Calculated properties

Compound; Space group; Case; Method; Result
Hg2As3Br; C2/c, No. 15; -; HSE06; computed smallest valence-to-conduction band gap at the same k-point 1.789 eV
La2Ni4GeP3; P4mm, No. 99; neutral La vacancy (V_La) (next to 4 Ge, 4 La, 8 Ni and 6 P), 30-atom cell; r²SCAN; "average nearest-neighbor outward relaxation at the defect site -0.030 Å; largest displacement of a host atom 0.099 Å"
La3AgSnSe7; P6_3, No. 173; I-on-Se substitution (I_Se) (site 2 of 3), 1 in 14; PBEsol; "lattice constant a 10.77 Å; unit-cell parameter c 6.294 Å; mean distance between the dopant and the closest atom 3.039 Å; change in average atomic volume 1.619 %"
HfMoN; P4/nmm, No. 129; -; r2SCAN+rVV10+SOC; cell volume per atom 13.0 Å3/atom